Simulation summary

When the reaction O-Cu(hfac)* + N2H4 → O-Cu(NHNH2)* + Hhfac (co-reactant's ligand exchange; following O-H* + Cu(hfac)2 → O-Cu(hfac)* + Hhfac; the grafted Cu is bonded to one O of the surface) on α-cristobalite SiO₂(101) with 4.9 single Si-OH groups per nm² (surface cell area 1.63 nm²) is calculated with r2SCAN+rVV10, the Bader partial charge of the reacting copper atom at the transition state is 0.99 e and the Bader partial charge of the reacting nitrogen atom at the transition state is -0.69 e.